Simulation summary

r2SCAN gives Ba6RhPdAu2 in R3 a ΔEf of -0.48 eV/atom.
r2SCAN predicts that Fe6Pd12N in R-3m has a ΔEf of -0.11 eV/atom.
r²SCAN+rVV10 predicts that C14H14O4 in P-1, No. 2 has a ΔEf of -0.29 eV/atom.
r²SCAN+rVV10 gives NaCeAuSe3 in P21/m a ΔEf of -1.26 eV/atom.